Computed values

* an O vacancy in amorphous InGaZnO4, mean over samples: HSE06 (relaxed in HSE06) + transition-state theory with r²SCAN prefactors (remark: a learned potential made the glass; not checked against measurements) activation energy for defect diffusion (charge +2, 100–400 °C) 1.38 eV